Simulation summary

Task: estimate the DFT-r2SCAN result for a defect pair of H in an interstitial position and substitutional Al on the Si site in Si2N2O (disilicon dinitride oxide) (Cmc2_1) (charge 0).
Answer: Q_Si (Bader, single atom at r = 2.8 Å from the defect centre) 3.13 e, Q_O (Bader, single atom at r = 2.8 Å from the defect centre) -1.64 e, Q_O (Bader, single atom at r = 3.0 Å from the defect centre) -1.64 e, Q_Si (Bader, single atom at r = 3.0 Å from the defect centre) 3.12 e, Q_N (Bader, single atom at r = 3.0 Å from the defect centre) -2.31 e and Q_N (Bader, single atom at r = 3.2 Å from the defect centre) -2.31 e

Q: What does r2SCAN on r2SCAN+rVV10 geometries give for a surface Si atom (bonded to 3 Co and 3 Si, and to N of the adsorbate; level with the adsorbate-free surface's top heavy atom) beside intact adsorbed HNEt2 on pristine CoSi2(111) terminated by a complete Si–Co–Si triple layer (coverage 0.91 per nm²)?
A: The ground-state q_Bader(Si) is 0.88 e and the Bader charge on core-ionised Si, counting the hole's positive charge is 0.02 e.

Q: What does DFT-r2SCAN give for interstitial O next to interstitial O in 4H-SiC (P63mc) (4H polytype, charge -2)?
A: The Q_Si (Bader, single atom at r = 1.3 Å from the defect centre) is 2.89 e, the Q_C (Bader, single atom at r = 1.6 Å from the defect centre) is -1.53 e, the Q_Si (Bader, single atom at r = 2.1 Å from the defect centre) is 2.82 e, the C Bader charge averaged over 2 atoms located 2.4 Å from the center of the defect is -2.74 e, the Si Bader charge averaged over 2 atoms located 2.7 Å from the center of the defect is 2.78 e and the Si Bader charge averaged over 2 atoms located 2.8 Å from the center of the defect is 2.75 e.

Task: estimate the r2SCAN on r2SCAN+rVV10 geometries result for a surface Si atom (bonded to 4 Ni and Si, and to C of the adsorbate; level with the adsorbate-free surface's top heavy atom) beside intact adsorbed acetic acid on clean NiSi(010) surface (indexed in Pnma with b as the shortest axis) (coverage 0.89 per nm²) (remark: the thin slab distorts; the surface is metastable, as it has a lower form; at best metastable, as a reacted form is lower).
Answer: ground-state q_Bader(Si) 0.90 e and Bader charge on core-ionised Si, counting the hole's positive charge -0.01 e